* aluminum tantalum oxide (AlTaO4) [P1], Cm order with 62% unlike pairs: DFT-PBE energy relative to the ordered Cmc21 structure -73.96 meV atom⁻¹